Simulation summary

crystal & symmetry & case & functional & remark & result \\
\hline
trigonal HfTaS₂Se₂ & P3m1, #156 & Te atom occupying a S lattice site (TeS) (next to 3 Hf), on 1 of 8 sublattice sites & rev-vdW-DF2 & - & electronic density of states near the Fermi level (within about 0.4 eV) 0.355 states/eV per atom \\
Mg$_{3}$IrCu(100) surface & Cmcm & 4.4 Å thin film & PBEsol & doubtful & electronic density of states near the Fermi level (within about 0.2 eV) 0.587 states/eV per atom \\
Ag2ZnSiTe4 & I-42m & Ga substituting for Si, 1 in 5 & r²SCAN & doubtful & substitutional energy -0.8 eV \\
YbAu$_{3}$(100) surface & Pmmn & 9.9 Å thin film & r²SCAN & - & E$_{vac}$ − E$_{F}$ 4.0 eV \\